Within r2SCAN, orthorhombic Ti$_3$TaSi$_2$Ge$_2$ (Pmmm) (+4.5% strain along [010], no Poisson relaxation) is found to have a density of states within about 0.2 eV of the Fermi energy of 0.550 states/eV per atom, an E$_{strain}$ of 14.80 meV/atom and an applied uniaxial stress (σ > 0 for tension) of 6.633 GPa.

Within PBE, tetragonal TaZrC$_2$ (P4/mmm) (under +4.5% shear between [001] and [110]) is found to have a density of states within about 0.2 eV of the Fermi energy of 0.286 states/eV per atom, an average electron speed at the Fermi level of 7.392 10⁵ m/s, an E$_{strain}$ of 12.99 meV/atom and a stress in shear of 7.796 GPa.

Within r²SCAN+D3(BJ), monoclinic CuInH$_2$O$_2$ (C2) is found to have a density of states within about 0.2 eV of the Fermi energy of 0.025 states/eV per atom.

δ′-NbN (P63/mmc) (+0.8% biaxial strain in the (0001) plane) was studied in TPSS, where its density of states within about 0.2 eV of the Fermi energy equals 0.197 states/eV per atom and its average electron speed at the Fermi level equals 4.780 10⁵ m/s.

cubic Ta (Im$\bar{3}$m) was studied in LDA, where its density of states within about 0.2 eV of the Fermi energy equals 1.280 states/eV per atom and its average electron speed at the Fermi level equals 6.327 10⁵ m/s.

orthorhombic WTi$_2$Ge$_6$ (C222) ((001) biaxial strain, ε$_∥$ = +3%, ε$_⊥$ = 0) was studied in r2SCAN, where its density of states within about 0.2 eV of the Fermi energy equals 0.307 states/eV per atom, its E$_{strain}$ equals 26.02 meV/atom and its mean in-plane stress σ$_∥$ (positive = tensile) equals 8.518 GPa.

rhombohedral Al$_2$Pt$_4$IrMn (R$\bar{3}$m) was studied in PBE, where its density of states within about 0.2 eV of the Fermi energy equals 0.586 states/eV per atom, its spin polarization near the Fermi level equals 6.89 % and its highest spin magnetic moment among all atomic sites equals 3.529 μ_B.

Within rSCAN, TaNbV (Imma) is found to have a density of states within about 0.2 eV of the Fermi energy of 0.905 states/eV per atom.

monoclinic CuCo$_3$ (C2/m) was studied in PBE, where its density of states within about 0.2 eV of the Fermi energy equals 1.012 states/eV per atom, its average electron speed at the Fermi level equals 2.833 10⁵ m/s, its spin polarization near the Fermi level equals -68.04 % and its highest spin magnetic moment among all atomic sites equals 1.707 μ_B.

rhombohedral ordered Si$_{0.5}$Ge$_{0.5}$ (R$\bar{3}$m) (at the lattice parameters of SiSn) was studied in PBE (remark: doubtful), where its density of states within about 0.2 eV of the Fermi energy equals 0.032 states/eV per atom.

Within PBEsol, cubic NbZrF$_6$ (Fm$\bar{3}$m) (-3% (001) biaxial strain) is found to have a density of states within about 0.2 eV of the Fermi energy of 0.869 states/eV per atom, an E$_{strain}$ of 32.17 meV/atom and a mean in-plane stress σ$_∥$ (positive = tensile) of -10.27 GPa.

NiHgAl4 (R-3m) was studied in PBEsol, where its density of states within about 0.2 eV of the Fermi energy equals 0.317 states/eV per atom.

Within r2SCAN, HfTiSe2Te2 (P2/m) (remark: doubtful) is found to have a density of states within about 0.2 eV of the Fermi energy of 0.196 states/eV per atom.

cubic CuW (Pm$\bar{3}$m) was studied in WC, where its density of states within about 0.2 eV of the Fermi energy equals 1.077 states/eV per atom and its average electron speed at the Fermi level equals 4.010 10⁵ m/s.

Ta3NbRu4 (Pmmm) (at 1.5 GPa) was studied in PBE, where its density of states within about 0.2 eV of the Fermi energy equals 0.859 states/eV per atom.

HfRhGe (P-62m) (+1% biaxial strain in the (0001) plane) was studied in PBEsol, where its density of states within about 0.2 eV of the Fermi energy equals 0.721 states/eV per atom and its mean in-plane stress σ$_∥$ (positive = tensile) equals 2.042 GPa.

tetragonal GaAuRe$_2$ (P4/mmm) was studied in PBE, where its density of states within about 0.2 eV of the Fermi energy equals 0.775 states/eV per atom and its average electron speed at the Fermi level equals 4.586 10⁵ m/s.

Within PBEsol, InAl (R-3m) is found to have a density of states within about 0.2 eV of the Fermi energy of 0.430 states/eV per atom and an average electron speed at the Fermi level of 13.75 10⁵ m/s.

monoclinic NiPtMnCo$_2$Al$_5$ (Pm) was studied in PBE, where its density of states within about 0.2 eV of the Fermi energy equals 0.465 states/eV per atom, its spin polarization near the Fermi level equals -8.62 % and its highest spin magnetic moment among all atomic sites equals 1.409 μ_B.

Within PBE, trigonal Cu$_2$Co$_3$ (P3m1) (+1% (0001) biaxial strain) is found to have a density of states within about 0.2 eV of the Fermi energy of 0.840 states/eV per atom, a spin polarization near the Fermi level of -60.16 %, a highest spin magnetic moment among all atomic sites of 1.641 μ_B, an E$_{strain}$ of 2.583 meV/atom and a mean in-plane stress σ$_∥$ (positive = tensile) of 3.599 GPa.

NdS (Fm-3m) was studied in LDA, where its density of states within about 0.2 eV of the Fermi energy equals 2.176 states/eV per atom, its average electron speed at the Fermi level equals 1.046 10⁵ m/s, its spin polarization near the Fermi level equals 90.30 % and its highest spin magnetic moment among all atomic sites equals 3.825 μ_B.

Within PBEsol, B2 NiAl (Pm-3m) (+1.6% biaxial strain in the (111) plane) is found to have a density of states within about 0.2 eV of the Fermi energy of 0.419 states/eV per atom, an average electron speed at the Fermi level of 7.288 10⁵ m/s, an E$_{strain}$ of 6.837 meV/atom and a mean in-plane stress σ$_∥$ (positive = tensile) of 5.806 GPa.

brucite-type H$_2$CoO$_2$ (-0.5% (0001) biaxial strain) was studied in r²SCAN+rVV10 (remark: doubtful: the average over energy may be far from the value at the Fermi level itself, and can even change the other way), where its density of states within about 0.2 eV of the Fermi energy equals 1.005 states/eV per atom.

tetragonal SnBaO$_2$S (P4/mmm) was studied in PBE (remark: doubtful), where its density of states within about 0.2 eV of the Fermi energy equals 0.116 states/eV per atom.